r2SCAN+U gives monoclinic F4InTi (C2/c, monoclinic) a magnitude of the Ti quadrupole coupling constant of 32.7 MHz and a highest zero-field quadrupole resonance frequency of the Ti nuclei of 7.00 MHz. DFT (r2SCAN) predicts that hexagonal Au2In3PdSc3 (P-62m, hexagonal) has a magnitude of the Pd quadrupole coupling constant of 120 MHz, a highest zero-field quadrupole resonance frequency of the Pd nuclei of 36.0 MHz, a zz component of the In electric-field-gradient tensor in its principal axis system of 5.00 ×10²¹ V/m², an In quadrupolar asymmetry parameter ηQ of 0.05, a magnitude of the In quadrupole coupling constant of 93.3 MHz and a highest zero-field quadrupole resonance frequency of the In nuclei of 15.5 MHz. DFT (r2SCAN) predicts that tetragonal Cu4ScZn2 (I4/mmm, tetragonal) has a magnitude of the Cu quadrupole coupling constant of 8.61 MHz, a highest zero-field quadrupole resonance frequency of the Cu nuclei of 4.40 MHz, a zz component of the Zn electric-field-gradient tensor in its principal axis system of 0.25 ×10²¹ V/m², a Zn quadrupolar asymmetry parameter ηQ of 0.00, a magnitude of the Zn quadrupole coupling constant of 0.731 MHz and a highest zero-field quadrupole resonance frequency of the Zn nuclei of 0.219 MHz. DFT (r2SCAN) gives tetragonal Cu2InTm2 (P4/mbm, tetragonal) a magnitude of the In quadrupole coupling constant of 185 MHz and a highest zero-field quadrupole resonance frequency of the In nuclei of 30.9 MHz. DFT (r2SCAN) gives tetragonal Co2Ge2Pd (P4/mbm, tetragonal) a magnitude of the Pd quadrupole coupling constant of 97.3 MHz, a highest zero-field quadrupole resonance frequency of the Pd nuclei of 29.2 MHz, a zz component of the Ge electric-field-gradient tensor in its principal axis system of 5.45 ×10²¹ V/m², a Ge quadrupolar asymmetry parameter ηQ of 0.87, a magnitude of the Ge quadrupole coupling constant of 25.8 MHz and a highest zero-field quadrupole resonance frequency of the Ge nuclei of 4.03 MHz. DFT (r2SCAN) predicts that LaZrCo (P4/nmm) has a magnitude of the Zr quadrupole coupling constant of 24.1 MHz, a highest zero-field quadrupole resonance frequency of the Zr nuclei of 7.24 MHz, a zz component of the Co electric-field-gradient tensor in its principal axis system of 4.17 ×10²¹ V/m², a Co quadrupolar asymmetry parameter ηQ of 0.00, a magnitude of the Co quadrupole coupling constant of 42.4 MHz and a highest zero-field quadrupole resonance frequency of the Co nuclei of 9.08 MHz. DFT (r2SCAN) predicts that monoclinic lithium scandium pyrophosphate (LiScP2O7) (P2_1, monoclinic) has a magnitude of the Sc quadrupole coupling constant of 7.03 MHz and a highest zero-field quadrupole resonance frequency of the Sc nuclei of 1.37 MHz. r2SCAN+U+rVV10 predicts that monoclinic Al2Cl6I2Mn (C2/m, monoclinic) has a magnitude of the Al quadrupole coupling constant of 6.67 MHz, a highest zero-field quadrupole resonance frequency of the Al nuclei of 1.96 MHz, a zz component of the I electric-field-gradient tensor in its principal axis system of 42.8 ×10²¹ V/m², an I quadrupolar asymmetry parameter ηQ of 0.40, a magnitude of the I quadrupole coupling constant of 712 MHz and a highest zero-field quadrupole resonance frequency of the I nuclei of 207 MHz. DFT (r2SCAN) predicts that Sc3PtGa2AlGe2 (Amm2) has a magnitude of the Al quadrupole coupling constant of 8.10 MHz, a highest zero-field quadrupole resonance frequency of the Al nuclei of 2.34 MHz, a zz component of the Ge electric-field-gradient tensor in its principal axis system of -8.70 ×10²¹ V/m², a Ge quadrupolar asymmetry parameter ηQ of 0.39, a magnitude of the Ge quadrupole coupling constant of 41.2 MHz and a highest zero-field quadrupole resonance frequency of the Ge nuclei of 6.79 MHz. DFT (r2SCAN) gives SrCaPt2Ga2 (P-3m1) a magnitude of the Ca quadrupole coupling constant of 1.15 MHz, a highest zero-field quadrupole resonance frequency of the Ca nuclei of 0.247 MHz, a zz component of the Ga electric-field-gradient tensor in its principal axis system of 14.6 ×10²¹ V/m², a Ga quadrupolar asymmetry parameter ηQ of 0.00, a magnitude of the Ga quadrupole coupling constant of 60.2 MHz and a highest zero-field quadrupole resonance frequency of the Ga nuclei of 30.1 MHz. r2SCAN+rVV10 predicts that rhombohedral K3NaS8U3 (R-3m, rhombohedral) has a magnitude of the Na quadrupole coupling constant of 1.08 MHz and a highest zero-field quadrupole resonance frequency of the Na nuclei of 0.542 MHz. DFT (r2SCAN) gives orthorhombic Gd2InO7Sb (Imma, orthorhombic) a magnitude of the Sb quadrupole coupling constant of 153 MHz and a highest zero-field quadrupole resonance frequency of the Sb nuclei of 44.8 MHz. DFT (r2SCAN) predicts that tetragonal Cu2LaY3 (P4/mmm, tetragonal) has a magnitude of the Cu quadrupole coupling constant of 2.59 MHz and a highest zero-field quadrupole resonance frequency of the Cu nuclei of 1.30 MHz. DFT (r2SCAN) gives tetragonal B2GeRu5Zr2 (P4/mbm, tetragonal) a magnitude of the Ge quadrupole coupling constant of 33.8 MHz, a highest zero-field quadrupole resonance frequency of the Ge nuclei of 5.64 MHz, a zz component of the B electric-field-gradient tensor in its principal axis system of 0.09 ×10²¹ V/m², a B quadrupolar asymmetry parameter ηQ of 0.05, a magnitude of the B quadrupole coupling constant of 0.088 MHz and a highest zero-field quadrupole resonance frequency of the B nuclei of 0.044 MHz. DFT (r2SCAN) predicts that tetragonal FeGeY (I4/mmm, tetragonal) has a magnitude of the Ge quadrupole coupling constant of 17.7 MHz and a highest zero-field quadrupole resonance frequency of the Ge nuclei of 2.95 MHz. r2SCAN+rVV10 predicts that monoclinic Cl6GeZr (C2/m, monoclinic) has a magnitude of the Ge quadrupole coupling constant of 19.1 MHz and a highest zero-field quadrupole resonance frequency of the Ge nuclei of 3.16 MHz.